DFT results

[HSE06] gallium(III) nitride, O_N-Li_Ga associate, charge +1, spin 1, about C1 symmetry, nucleus: Ga with 4 N at 1.93 to 1.95 Å, 1.95 Å from the atom with the most spin, the 2nd highest in isotropic coupling's size of 3 such (remark: the isotropic part lacks core polarization): smallest-magnitude principal value of the ⁶⁹Ga hyperfine tensor = -49.7 MHz, middle principal value of A(⁶⁹Ga) by magnitude = -51.5 MHz, ⁶⁹Ga A-tensor eigenvalue of largest magnitude = -52.7 MHz
[harmonic transition-state theory on rev-vdW-DF2] reaction CoCp2* + H* → Co(Cp)* + CpH* on Co(0001) (remark: this method missed its lab check on barriers; the path may rise further; a lower path, on which other bonds change too, may exist; an H atom lies under the surface at this top, so a lower path may exist; only an estimate, as no saddle converged): log10 of the site-normalized forward rate constant in s⁻¹ at unit coverages, 200 °C = -1.3, log10 of the site-normalized forward rate constant in s⁻¹ at unit coverages, 300 °C = 1.0, log10 of the site-normalized forward rate constant in s⁻¹ at unit coverages, 400 °C = 2.6, 300 °C reverse rate constant per site at unit coverages, log10(k/s⁻¹) = -6.9
[HSE06] monoclinic hafnium dioxide, Y_Hf-Ti_Hf associate, charge 0, spin 1/2, about C1 symmetry, nucleus: Hf with 7 O at 2.01 to 2.28 Å, 2.16 Å from the atom with the most spin (remark: a lower, rearranged state exists): Voronoi spin population of the atom = -0.005 electrons, d contribution to the site's PAW-sphere spin magnetisation = -0.005 electrons
[LAK on r²SCAN geometries] amorphous In-Ga-Zn oxide (In:Ga:Zn = 2:3:1), O atom (bonded to 2 In, 1 Ga and 1 Zn; 3.42 Å from the defect) at an O vacancy (charge 0; the missing O was bonded to 2 In and 1 Ga; nearest metals Ga at 1.5 Å, In at 2.4 Å, In at 2.5 Å, Zn at 2.9 Å and Ga at 2.9 Å) (remark: such values missed their lab check; a learned potential made the glass): NQCC C_Q for ¹⁷O = -2.92 MHz
[r²SCAN-D4//ωB97X-D3(BJ)] gas-phase protolysis NbH3Cp2 + N2H4 → NbH3(NH2NH)Cp + CpH (remark: the same calculation in ωB97M-V missed its lab check on transition metals' reaction enthalpies): H(products) − H(reactants) at 298 K = 99.2 kJ mol⁻¹
[r²SCAN on r²SCAN+rVV10 geometries] fluorinated wurtzite ZnO(10-10), with 11.9 F per nm², F atom (in F5Mo; bonded to Mo; one of 3 alike) of reacted MoF6 (split into F5MoO (with O from the slab, on Zn) and F (on Zn)), coverage 0.75 per nm² (remark: the surface is metastable, as it has a lower form; other products may be lower; less sure, as electrons probably drifted into a level that the hole pulls down): QTAIM charge of F in the presence of the core hole, including the hole's charge = 0.07 e, Bader electron gain ΔN of the adsorbate in response to core ionization (overestimates the transferred charge) = 0.33
[RPBE] boron monoarsenide in F-43m, relaxed [100] tensile loading at a fixed hydrostatic pressure of 8 GPa, with the pressurized crystal as the stress and strain reference: true stress σ at a tensile strain of 15% = 37.2 GPa, true stress σ at a tensile strain of 17.5% = 42.3 GPa, true stress σ at a tensile strain of 20% = 46.8 GPa, true stress σ at a tensile strain of 22.5% = 50.4 GPa, true stress σ at a tensile strain of 25% = 53.0 GPa, true stress σ at a tensile strain of 27.5% = 54.8 GPa
[TASK] a Ge dangling bond (backed by two O and one Ge) with P in place of the Ge near the interface of GeO2 on Ge(001) (model 2), 1.2 Å into the amorphous GeO2 from interface 1 (remark: one site in one model; one charge is only metastable; the defect moves or rebonds away from this site; its depth differs with its charge; the same calculation in HSE06 missed its lab check): E(+2/0) − E_V, with E_V of Ge = -0.24 eV, E(+1/0) − E_V, with E_V of Ge = -0.65 eV
[DD-r²SCAN] m-zirconium oxide, Ga_Zr, spin magnetic moments of 2 and 1 μB in charge states +1 and 0, respectively, metastable in charge state 0 (remark: the same atoms are lower as another defect; such values missed their lab check): vertical luminescence energy for conduction-band electron capture, initial defect charge +1 = 3.47 eV
[r²SCAN on HSE06 geometries] disilicon dinitride oxide in Cmc2_1, Cr_Si, charge 0, spin 1, about C1 symmetry, nucleus: Si with 1 O at 1.62 Å and 3 N at 1.71 to 1.73 Å, 3.0 Å from the atom with the most spin: Voronoi spin population of the atom = 0.007 electrons
[r²SCAN+rVV10] Ca-doped monoclinic HfO2 (P21/c) with Ca on 6.25% of cation sites and charge-compensating vacancies on 3.12% of O sites, Hf30Ca2O62 SQS supercell, one configuration, matched to the polar phase's (001) plane at 0% biaxial strain, own lowest-energy orientation (remark: not checked against measurements): energy relative to the polar orthorhombic Pca2_1 film = -16.7 meV per formula unit
[HSE06-D3(BJ)//r²SCAN+rVV10] α-cristobalite SiO2(101) surface with 4.9 single silanol groups/nm², reaction O-H* + SiMe2Cl2 → O-SiMe2Cl* + HCl (first ligand exchange), lateral cell size 1.63 nm²: calculated E_gap (thin slab, incl. surface states, before reaction) = 7.75 eV, vacuum-aligned highest occupied eigenvalue of the initial slab = -9.20 eV, slab LUMO energy relative to vacuum before the reaction step = -1.44 eV, calculated energy gap of the thin slab including surface states at the reaction's saddle point = 6.55 eV, calculated HOMO–LUMO gap of the thin slab after reaction (including surface states, any gaseous by-product removed) = 7.15 eV, slab HOMO energy vs. vacuum after reaction (any gas-phase product removed) = -8.29 eV
[harmonic transition-state theory on r²SCAN+rVV10//rev-vdW-DF2] dissociation of adsorbed SiH3CH3 into SiH2CH3* and H* on Si-terminated NiSi2(111) bearing 7.8 CO per nm², lateral cell area: 1.15 nm² (remark: the same calculation in rev-vdW-DF2 missed its lab check on clean surfaces' barriers; the layer has a lower arrangement that the search missed; the surface itself rearranges; the layer is metastable): log10 of the reactive sticking probability at 300 °C, assuming no blocking by the layer = -4.8
[r²SCAN+rVV10] Ru(0001), with a quarter layer of O in hcp hollows (2×2), band of the antisymmetric C-H stretch of CH3 bonded to N (mixed with the C-H stretch of CH3 bonded to N; the 3rd highest in wavenumber of 3 such; 2 modes per cell) at the reacting site after the step Hf(NMe2)4 → Hf(NMe2)3* + NMe2*, A_cell = 1.0 nm² (remark: the product may have lower forms): mean length of the bonds involved in the stretch = 1.103 angstrom, Cartesian force constant of the bonded pair projected onto the bond axis = 26.8 eV/Å², relative weight of the specified vibration in the band = 75 %
[DD-PBE0 on HSE06 geometries] hafnium orthosilicate in I4_1/amd, V_O-Si_Hf associate, charge -1, spin 1/2, about C1 symmetry, nucleus: O with 1 Si at 1.60 Å and 1 Hf at 2.06 Å, 2.42 Å from the atom with the most spin: isotropic ¹⁷O HFCC = -31.6 MHz, electron–nuclear dipolar coupling constant T for ¹⁷O (A∥ = A_iso + 2T) = -4.97 MHz, quadrupolar coupling constant χ of oxygen-17 = -3.35 MHz, Voronoi spin population of the atom = 0.039 electrons
[LAK ΔSCF on r²SCAN geometries] a-InGaO (In:Ga = 1:5), O atom (neighbours Ga at 1.86 Å (which has 4 O), Ga at 1.91 Å (5 O), In at 2.14 Å (6 O); 3.73 Å from the defect) at an O vacancy (charge +2; the missing O was bonded to 1 In and 2 Ga; nearest metals Ga at 2.5 Å, In at 2.7 Å, In at 3.4 Å, Ga at 3.6 Å and Ga at 3.7 Å) (remark: not checked against measurements; a learned potential made the glass; includes a lasting rearrangement of the glass; without the cell's charged background, about 0.2 eV higher per unit of positive charge): ΔBE(O 1s) relative to the O mean in the defect-free film = -0.42 eV